According to harmonic transition-state theory on RPBE//rev-vdW-DF2, cleavage of MoO2Br2* into MoOBr2* + O* on a Mo3Si(110) slab terminated by Si and pre-covered by 3.7 N(CH3)2 per nm² (simulation cell of 1.35 nm² in the surface plane) (remark: the layer rearranges into a higher form than its reference, and a lower one may exist; the search may have missed a lower arrangement of the layer; may be too fast, as any rise to the separated fragments isn't counted) has a decadic logarithm of the reactive sticking coefficient at 300 °C in the absence of blocking by the layer of -15.6.

At the r2SCAN level, the vacancy-C pair (V_Hf–C_i) in orthorhombic HfSi in Pnma (remark: not checked against measurements) shows a defect formation energy relative to the lowest-energy C site at the Hf-rich limit where a native defect becomes spontaneous of 6.16 eV, a defect formation energy relative to the lowest-energy C site at the Si-rich limit where a native defect becomes spontaneous of 0.14 eV and an E_f − E_f,min for C sites at mid-range chemical potentials of 2.24 eV.